ligand substitution [Fe(CH2N5)(H2O)5]⁺ + CH2N5⁻ → [Fe(CH2N5)2(H2O)4] + H2O in aqueous solution, ligand, in any protonation state: 5-aminotetrazolate by ωB97M-V/SMD//B3LYP-D4 with no outer waters (remark: this method missed its lab check; the method's mean absolute error on like measurements is 9.3 log units) -> binding constant expressed as log10 K at 25 °C 4.5, standard molar Gibbs energy of reaction at 25 °C -25.6 kJ mol⁻¹
formation of [Co(C5H7O2)2(H2O)2] and 2 H2O from [Co(C5H7O2)(H2O)4]⁺ and C5H7O2⁻ in aqueous solution, ligand, in any protonation state: acetylacetonate by ωB97M-V/SMD//B3LYP-D4 with no outer waters (remark: this method missed its lab check; the method's mean absolute error on like measurements is 9.3 log units) -> binding constant expressed as log10 K at 25 °C 12.6, standard molar Gibbs energy of reaction at 25 °C -71.9 kJ mol⁻¹
[Mo(H2O)6]³⁺(aq) + C4H4O6²⁻(aq) ⇌ [Mo(C4H4O6)(H2O)3]⁺(aq) + 3 H2O, ligand, in any protonation state: L-tartrate by ωB97M-V/C-PCM//B3LYP-D4 with no outer waters (remark: the same calculation in ωB97M-V/SMD missed its lab check) -> binding constant expressed as log10 K at 25 °C 29.3
reaction of [Ce(H3SiO4)(H2O)7]³⁺ with H3SiO4⁻ in water to give [Ce(H3SiO4)2(H2O)6]²⁺ and H2O, ligand, in any protonation state: silicate by ωB97M-V/SMD//B3LYP-D4 with no outer waters (remark: this method missed its lab check; the method's mean absolute error on like measurements is 9.3 log units) -> binding constant expressed as log10 K at 25 °C 20.0, standard molar Gibbs energy of reaction at 25 °C -114.1 kJ mol⁻¹
solution-phase equilibrium C5H7NO4²⁻ + [Zn(H2O)6]²⁺ ⇌ [Zn(C5H7NO4)(H2O)3]⁰ + 3 H2O (solvent: water), ligand, in any protonation state: L-glutamate by ωB97M-V/SMD//B3LYP-D4 with no outer waters (remark: this method missed its lab check; the method's mean absolute error on like measurements is 9.3 log units) -> binding constant expressed as log10 K at 25 °C 16.4, standard molar Gibbs energy of reaction at 25 °C -93.8 kJ mol⁻¹
formation of [Cd(C2H4NO2)2(H2O)2] and 2 H2O from [Cd(C2H4NO2)(H2O)4]⁺ and C2H4NO2⁻ in aqueous solution, ligand, in any protonation state: glycinate by PBE0-D3(BJ)/SMD//B3LYP-D4 with 12 explicit outer waters (remark: the same calculation in ωB97M-V/SMD missed its lab check; the method's mean absolute error on like measurements is 3.3 log units) -> binding constant expressed as log10 K at 25 °C 2.4
aqueous equilibrium [Ce(H2O)8]³⁺ + C8H4O4²⁻ ⇌ [Ce(C8H4O4)(H2O)8]⁺, ligand, in any protonation state: phthalate by ωB97M-V/SMD//B3LYP-D4 with 12 explicit outer waters (remark: this method missed its lab check; the method's mean absolute error on like measurements is 2.5 log units) -> binding constant expressed as log10 K at 25 °C 7.5, standard molar Gibbs energy of reaction at 25 °C -43.0 kJ mol⁻¹
the aqueous equilibrium [Co(C3H4N2)(H2O)5]³⁺ + C3H4N2 ⇌ [Co(C3H4N2)2(H2O)4]³⁺ + H2O, ligand, in any protonation state: imidazole by r²SCAN-D4/SMD//B3LYP-D4 with no outer waters (remark: the same calculation in ωB97M-V/SMD missed its lab check; the method's mean absolute error on like measurements is 10.1 log units; a species may have a lower form) -> binding constant expressed as log10 K at 25 °C 10.8
the aqueous equilibrium [Au(C2H3N3)(H2O)3]³⁺ + C2H3N3 ⇌ [Au(C2H3N3)2(H2O)2]³⁺ + H2O, ligand, in any protonation state: 1,2,4-triazole by ωB97M-V/C-PCM//B3LYP-D4 with no outer waters (remark: the same calculation in ωB97M-V/SMD missed its lab check) -> binding constant expressed as log10 K at 25 °C 18.6
[Fe(H2O)6]³⁺(aq) + C4H2O4²⁻(aq) ⇌ [Fe(C4H2O4)(H2O)4]⁺(aq) + 2 H2O, ligand, in any protonation state: maleate by PBE0-D3(BJ)/SMD//B3LYP-D4 with 12 explicit outer waters (remark: the same calculation in ωB97M-V/SMD missed its lab check; the method's mean absolute error on like measurements is 3.3 log units) -> binding constant expressed as log10 K at 25 °C 9.8
reaction [Co(H2O)6]²⁺ + C10H8N2 ⇌ [Co(C10H8N2)(H2O)4]²⁺ + 2 H2O in aqueous solution, ligand, in any protonation state: 2,2′-bipyridine by ωB97M-V/SMD//B3LYP-D4 with 12 explicit outer waters (remark: this method missed its lab check; the method's mean absolute error on like measurements is 2.5 log units) -> binding constant expressed as log10 K at 25 °C 10.7, standard molar Gibbs energy of reaction at 25 °C -61.0 kJ mol⁻¹
[Ir(H2O)6]³⁺(aq) + C3H2O4²⁻(aq) ⇌ [Ir(C3H2O4)(H2O)4]⁺(aq) + 2 H2O, ligand, in any protonation state: malonate by ωB97M-V/C-PCM//B3LYP-D4 with no outer waters (remark: the same calculation in ωB97M-V/SMD missed its lab check) -> binding constant expressed as log10 K at 25 °C 40.7